According to DD-r2SCANH, calcium titanate (CaTiO3) (space group R3c, #161) has a minimum direct energy gap less the fundamental gap with the dielectric-dependent hybrid DD-r²SCANH of 0.10 eV.

At the Boltzmann equation in r2SCAN level, beta-molybdenum disilicide (temperature: 300) shows a lattice thermal conductivity along the least conductive direction at 300 K (BTE, r2SCAN) of 16.33 W/m-K, a max-to-min anisotropy ratio of the phonon thermal conductivity at 300 K from r²SCAN BTE calculations of 1.53, an average phonon linewidth-to-frequency ratio at 300 K from the Boltzmann transport equation with r2SCAN of 0.44 % and a coherence fraction κC/(κP + κC) at 300 K from r2SCAN BTE calculations of 1.35 %.